Computed values

Within r2SCAN+rVV10, SiMe3Cl adsorbed on β-Si3N4(0001) with 6.0 NH2 and 6.0 NH per nm² (coverage 0.67 per nm², intact) is found to have a shortest nonbonded distance from adsorbate Cl to surface H of 2.66 Å and a largest change in Si-Cl bond length on adsorption of 0.020 Å.

Within r2SCAN+rVV10, Si2Cl6 adsorbed on Si(110), with one H on each top Si atom (coverage 0.80 per nm², intact) is found to have a shortest nonbonded distance from adsorbate Cl to surface H of 2.92 Å, a largest change in Si-Si bond length on adsorption of 0.029 Å and a largest change in Si-Cl bond length on adsorption of 0.001 Å.

Within r2SCAN+rVV10, the SiHCl$_3$/amorphous SiO$_2$ adsorption system, dried surface with strained, exposed silicon and 1.4 free OH per nm² (not dissociated, surface concentration 0.69E14 cm-2) (remark: one small patch, and a learned potential made the glass; the surface is metastable, as it has a lower form; at best metastable, as a reacted form is lower in r2SCAN+rVV10) is found to have a shortest nonbonded distance from adsorbate Cl to surface H of 2.66 Å, a largest change in Si-Cl bond length on adsorption of 0.018 Å and a largest change in Si-H bond length on adsorption of -0.005 Å.

Within r2SCAN+rVV10, SiCl$_4$ adsorption on GaN(0001) covered by NH$_2$ on 0.75 and NH$_3$ on 0.25 of the top Ga atoms (not dissociated, surface concentration 0.95E14 cm-2) (remark: the slab has an unscreened polarization field; at best metastable, as a reacted form is lower in r2SCAN+rVV10) is found to have a shortest nonbonded distance from adsorbate Cl to surface H of 2.94 Å and a largest change in Si-Cl bond length on adsorption of 0.006 Å.